## tetragonal Si₃Sn (P-4m2), +2% biaxial strain in the (110) plane, other dimensions held
GFN1-xTB (tight binding) results
energy relative to the unstrained cell: 10.18 meV/atom
mean in-plane stress, positive in tension: 3.202 GPa

## HgZnSeTe (R3m), -2% uniaxial strain along [0001]
Stillinger-Weber (force field) results
energy relative to the unstrained cell: 2.398 meV/atom
uniaxial stress, positive in tension: -1.341 GPa

## 51R-CSi, +4.5% biaxial strain in the (0001) plane, other dimensions held
Tersoff (force field) results
energy relative to the unstrained cell: 70.93 meV/atom
mean in-plane stress, positive in tension: 22.67 GPa

## cubic Fe₇Ni (Im-3m), +3% uniaxial strain along [110]
MACE-MPA-0 (machine-learned potential) results
energy relative to the unstrained cell: 7.848 meV/atom
uniaxial stress, positive in tension: 7.156 GPa

## rhombohedral Pb₂SeTe (R-3m), +2% biaxial strain in the (0001) plane, other dimensions held
GGA-PBEsol results
energy relative to the unstrained cell: 7.930 meV/atom
mean in-plane stress, positive in tension: 2.003 GPa

## cubic Al₃Co (Pm-3m), +2.4% uniaxial strain along [111], other dimensions held
SevenNet-l3i5 (machine-learned potential) results
energy relative to the unstrained cell: 4.447 meV/atom
uniaxial stress, positive in tension: 4.240 GPa

## alpha-quartz SiO2 (P3221), -4.5% biaxial strain in the (0001) plane, other dimensions held
Tersoff (force field) results
energy relative to the unstrained cell: 30.12 meV/atom
mean in-plane stress, positive in tension: -8.413 GPa

## monoclinic AlGa₄InP₆ (Cm), +1.5% biaxial strain in the (100) plane, other dimensions held
GFN1-xTB (tight binding) results
energy relative to the unstrained cell: 5.190 meV/atom
mean in-plane stress, positive in tension: 2.360 GPa

## monoclinic AsGaInP (Cm), -2.25% biaxial strain in the (001) plane
PBEsol+D3 results
energy relative to the unstrained cell: 9.063 meV/atom
mean in-plane stress, positive in tension: -2.757 GPa

## Ti3W4 (Fmmm), +1.6% uniaxial strain along [001], other dimensions held
PET-MAD-S 1.6 (machine-learned potential) results
energy relative to the unstrained cell: 3.297 meV/atom
uniaxial stress, positive in tension: 3.980 GPa

## wurtzite GaP (P6₃mc), -2% biaxial strain in the (10-10) plane
GGA-PBEsol results
energy relative to the unstrained cell: 9.992 meV/atom
mean in-plane stress, positive in tension: -3.943 GPa

## trigonal SiSn (P3m1), -1.5% biaxial strain in the (0001) plane
SevenNet-l3i5 (machine-learned potential) results
energy relative to the unstrained cell: 3.772 meV/atom
mean in-plane stress, positive in tension: -1.475 GPa